Y₃NiGa₃Si₂ [P6̄2m]
functional: PET-OMat-S (machine-learned potential)
arithmetic mean of the Voigt and Reuss shear moduli: 47.30 GPa
Hill Young's modulus EH: 119.4 GPa
elastic constant C11: 121.3 GPa
elastic constant C12: 55.94 GPa
elastic constant C13: 62.94 GPa
elastic constant C33: 155.7 GPa

Ba₂MoWO₆ [Fm3̄m]
functional: PET-OMat-S (machine-learned potential)
arithmetic mean of the Voigt and Reuss shear moduli: 43.52 GPa
Hill Young's modulus EH: 118.6 GPa
largest normal-mode wavenumber at the simulation cell's Brillouin-zone center: 784.4 1/cm
excess enthalpy over a mechanical mixture of Pm3̄m BaMoO₃ and Pm3̄m BaWO₃: -61.30 meV per atom
ν (Hill average): 0.363
speed of sound (longitudinal, polycrystalline): 5.220 km/s

In₂AlGa₂As₄Sb [Cm]
functional: PET-OMat-S+D3(BJ) (machine-learned potential)
arithmetic mean of the Voigt and Reuss shear moduli: 30.79 GPa
Hill Young's modulus EH: 78.58 GPa
largest normal-mode wavenumber at the simulation cell's Brillouin-zone center: 351.2 1/cm
excess enthalpy over a mechanical mixture of Imm2 In₂Ga₃As₄Sb and Imm2 In₂Al₃As₄Sb: -2.593 meV per atom
ν (Hill average): 0.276
Vickers hardness (empirical model): 4.650 GPa

NbAu₈ [I4/mmm]
functional: PET-OMAD-S (machine-learned potential)
arithmetic mean of the Voigt and Reuss shear moduli: 22.91 GPa
Hill Young's modulus EH: 65.70 GPa
elastic constant C11: 187.4 GPa
elastic constant C12: 148.6 GPa
elastic constant C13: 159.9 GPa
elastic constant C33: 180.7 GPa

Rb2TlP [Amm2]
functional: DFT-r2SCAN
arithmetic mean of the Voigt and Reuss shear moduli: 7.17 GPa
Hill Young's modulus EH: 18.84 GPa
ν (Hill average): 0.314
speed of sound (longitudinal, polycrystalline): 2.445 km/s
S-wave velocity of the polycrystalline material: 1.272 km/s
ΘD (elastic): 126.0 K

WPt12Cu3 [P4/mmm]
functional: EAM (force field)
arithmetic mean of the Voigt and Reuss shear moduli: 65.52 GPa
Hill Young's modulus EH: 180.8 GPa
elastic constant C11: 315.6 GPa
elastic constant C12: 227.9 GPa
elastic constant C13: 219.6 GPa
elastic constant C33: 288.9 GPa

K2Ge2F4ICl [Pm]
functional: DFT-r2SCAN
arithmetic mean of the Voigt and Reuss shear moduli: 3.20 GPa
Hill Young's modulus EH: 8.59 GPa
largest normal-mode wavenumber at the simulation cell's Brillouin-zone center: 548.1 1/cm
ν (Hill average): 0.344
speed of sound (longitudinal, polycrystalline): 2.118 km/s
S-wave velocity of the polycrystalline material: 1.033 km/s

Ba₂Pt₃ [Cmce]
functional: PET-OMAD-S (machine-learned potential)
arithmetic mean of the Voigt and Reuss shear moduli: 28.28 GPa
Hill Young's modulus EH: 75.67 GPa
ν (Hill average): 0.338
speed of sound (longitudinal, polycrystalline): 3.148 km/s
S-wave velocity of the polycrystalline material: 1.558 km/s
ΘD (elastic): 179.2 K

Ta2Mo5 [I4/mmm]
functional: EAM (force field)
arithmetic mean of the Voigt and Reuss shear moduli: 103.6 GPa
Hill Young's modulus EH: 272.0 GPa
elastic constant C11: 373.1 GPa
elastic constant C12: 175.8 GPa
elastic constant C13: 174.7 GPa
elastic constant C33: 383.2 GPa

Y₄Sc₃GaC₄O₄ [Pm]
functional: SevenNet-0 (machine-learned potential)
arithmetic mean of the Voigt and Reuss shear moduli: 55.58 GPa
Hill Young's modulus EH: 145.5 GPa
largest normal-mode wavenumber at the simulation cell's Brillouin-zone center: 601.9 1/cm
excess enthalpy over a mechanical mixture of R3̄m YScCO and R3̄m YGaCO: 9.729 meV per atom
ν (Hill average): 0.309
speed of sound (longitudinal, polycrystalline): 6.638 km/s

Cu₃ScIn₂O₆ [C2/m]
functional: DFT-r2SCAN
arithmetic mean of the Voigt and Reuss shear moduli: 40.64 GPa
Hill Young's modulus EH: 111.3 GPa
excess enthalpy over a mechanical mixture of R3̄m CuInO₂ and R3̄m CuScO₂: 19.57 meV per atom
ν (Hill average): 0.369
speed of sound (longitudinal, polycrystalline): 5.818 km/s
S-wave velocity of the polycrystalline material: 2.647 km/s

chalcopyrite ZnGeP2 [I-42d]
functional: DFT (LDA)
arithmetic mean of the Voigt and Reuss shear moduli: 55.47 GPa
Hill Young's modulus EH: 137.7 GPa
elastic constant C11: 140.5 GPa
elastic constant C12: 62.35 GPa
elastic constant C13: 63.37 GPa
elastic constant C33: 139.3 GPa